{"formula": "fluorinated monoclinic HfO₂(001) with 7.6 × 10¹⁴ bridging F atoms/cm²", "case": "surface O atom (bonded to 2 Hf, and to B of the adsorbate; 0.2 Å below the adsorbate-free surface's top heavy atom) beside reacted B2H6 (rearranged), coverage = 0.95/nm2", "xc": "r²SCAN ΔSCF on r²SCAN+rVV10 geometries", "remark": "its lab check passed, but had no case like this; one of several forms of this termination; the surface is metastable, as it has a lower form; other products may be lower", "core-level O 1s binding energy (from the vacuum level of the adsorbate-free surface, calibrated to one measured line) [eV]": 537.02, "core-level O 1s binding-energy shift (relative to the substrate's own line) [eV]": 0.58, "initial-state part of the O 1s shift (relative to the substrate's own line) [eV]": 0.01, "final-state (screening) part of the O 1s shift (relative to the substrate's own line) [eV]": 0.57}
{"formula": "hydroxylated (-111) surface of monoclinic ZrO₂ with 4.5 bridging OH groups per nm²", "case": "O atom (bonded to C, and to Zr of the surface) of intact adsorbed butanal, coverage = 0.75/nm2", "xc": "HSE06 ΔSCF on r²SCAN+rVV10 geometries", "remark": "its lab check passed, but had no case like this; a bond of the surface opens", "core-level O 1s binding energy (from the vacuum level of the adsorbate-free surface, calibrated to one measured line) [eV]": 535.35, "core-level O 1s binding-energy shift (relative to the substrate's own line) [eV]": 0.72}
{"formula": "α-cristobalite SiO₂(101) with 4.9 Q³ silanols/nm²", "case": "surface O atom (bonded to H and Si, and to B of the adsorbate; donating an H bond to O; 0.1 Å below the adsorbate-free surface's top heavy atom) beside intact adsorbed BI3, coverage = 0.61/nm2", "xc": "HSE06 ΔSCF on r²SCAN+rVV10 geometries", "remark": "its lab check passed, but had no case like this", "core-level O 1s binding energy (from the vacuum level of the adsorbate-free surface, calibrated to one measured line) [eV]": 540.28, "core-level O 1s binding-energy shift (relative to the substrate's own line) [eV]": 2.33}
{"formula": "clean Ge(100)-p(2×2) with buckled dimers", "case": "O atom (bonded to H and C; donating an H bond to O) of intact adsorbed hexafluoroacetylacetone (enol), coverage = 0.78/nm2", "xc": "r²SCAN ΔSCF on r²SCAN+rVV10 geometries", "remark": "its lab check passed, but had no case like this", "core-level O 1s binding energy (from the vacuum level of the adsorbate-free surface, calibrated to one measured line) [eV]": 537.27}
{"formula": "bare β-Ga2O3(010)", "case": "O atom (bonded to Mo, and to Ga of the surface) of intact adsorbed MoO2Cl2, coverage 0.73 per nm²", "xc": "HSE06 ΔSCF on r²SCAN+rVV10 geometries", "remark": "its lab check passed, but had no case like this; the surface is metastable, as it has a lower form; at best metastable, as a reacted form is lower; less sure, as electrons probably drifted into a level that the hole pulls down", "core-level O 1s binding energy (from the vacuum level of the adsorbate-free surface, calibrated to one measured line) [eV]": 536.98, "core-level O 1s binding-energy shift (relative to the substrate's own line) [eV]": 0.69}
{"formula": "fluorinated wurtzite-phase ZnO(10-10) carrying 11.9 F/nm²", "case": "surface O atom (bonded to 3 Zn; 2.7 Å below the adsorbate-free surface's top heavy atom) beside intact adsorbed hexafluoroacetylacetone (enol), coverage = 0.75/nm2", "xc": "PBEsol ΔSCF on r²SCAN+rVV10 geometries", "remark": "its lab check passed, but had no case like this; the surface is metastable, as it has a lower form; at best metastable, as a reacted form is lower; a bond of the surface opens", "core-level O 1s binding energy (from the vacuum level of the adsorbate-free surface, calibrated to one measured line) [eV]": 536.60, "core-level O 1s binding-energy shift (relative to the substrate's own line) [eV]": -0.59}
{"formula": "hydroxylated anatase TiO2(001), with 4.7 terminal OH per nm²", "case": "surface O atom (bonded to 2 Ti, and to Si of the adsorbate; 0.9 Å below the adsorbate-free surface's top heavy atom) beside intact adsorbed SiH2Cl2, coverage 0.78 per nm²", "xc": "r²SCAN ΔSCF on r²SCAN+rVV10 geometries", "remark": "its lab check passed, but had no case like this; the real surface's full reconstruction is left out; partly dissociated, with a bond stretched by over 18%", "core-level O 1s binding energy (from the vacuum level of the adsorbate-free surface, calibrated to one measured line) [eV]": 536.83, "core-level O 1s binding-energy shift (relative to the substrate's own line) [eV]": 1.18, "initial-state part of the O 1s shift (relative to the substrate's own line) [eV]": 0.37, "final-state (screening) part of the O 1s shift (relative to the substrate's own line) [eV]": 0.81}